DFT results

S substituting for Ni at the Σ3 (111)[1-10] symmetric tilt grain boundary in fluorite NiSi2, one solute atom per 0.88 nm²; GGA-PBEsol (remark: not checked against measurements; the solute relaxes over 1 Å off that site); energy change on moving the solute from a substitutional site in bulk NiSi2 to the most stable segregation site -2.40 eV